Y3PtAu2 (P4/mmm)
functional: r²SCAN
E_f: -1.03 eV atom⁻¹

HfRuPt2 (P4/mmm)
functional: r²SCAN
E_f: -0.88 eV atom⁻¹

K2U3TaO12 (C2/m)
functional: r2SCAN+U
E_f: -3.08 eV atom⁻¹

C3H9Cl3N2Si (P21/c)
functional: r2SCAN+rVV10
E_f: -0.41 eV atom⁻¹

HfZrFeCu (F-43m)
functional: r²SCAN
E_f: -0.09 eV atom⁻¹

La3NiIr2Sn3 (P-62m)
functional: r²SCAN
E_f: -0.80 eV atom⁻¹

Ba2PdZn3 (Fmmm)
functional: r²SCAN
E_f: -0.36 eV atom⁻¹

Sc4GaSbN (Cmcm)
functional: r²SCAN
E_f: -1.17 eV atom⁻¹

YScMg6 (P-6m2)
functional: r²SCAN
E_f: -0.05 eV atom⁻¹

Sc3ZrNi4 (R-3m)
functional: r²SCAN
E_f: -0.44 eV atom⁻¹

TiPt12Ga3 (P4/mmm)
functional: r²SCAN
E_f: -0.60 eV atom⁻¹

LaIr2Ga5 (Immm)
functional: r²SCAN
E_f: -0.65 eV atom⁻¹

ScFeZn11 (C2/m)
functional: r²SCAN
E_f: -0.13 eV atom⁻¹

Ba3BiPu2O9 (Cm)
functional: r2SCAN+U
E_f: -2.93 eV atom⁻¹

GdYCF2 (P3m1)
functional: r²SCAN
E_f: -2.65 eV atom⁻¹

Ba4Au2AsP (P2/m)
functional: r2SCAN+rVV10
E_f: -1.03 eV atom⁻¹

ordered CdBr1.5Cl0.5 (Pm)
functional: r2SCAN+rVV10
E_f: -1.14 eV atom⁻¹

NaTiSe4 (P21/c)
functional: r²SCAN
E_f: -1.01 eV atom⁻¹

MoRu3 (Pmmn)
functional: r²SCAN
E_f: 0.01 eV atom⁻¹

BaGa2Si2 (Cmcm)
functional: r²SCAN
E_f: -0.38 eV atom⁻¹

AcRhPO (P4/nmm)
functional: r²SCAN
E_f: -2.22 eV atom⁻¹

Na4Ho3YSe8 (R-3m)
functional: r2SCAN+rVV10
E_f: -1.99 eV atom⁻¹

Ag2GeSbS4 (Pmn21)
functional: r²SCAN
E_f: -0.17 eV atom⁻¹

Ca4Mg3In (R-3m)
functional: r²SCAN
E_f: -0.22 eV atom⁻¹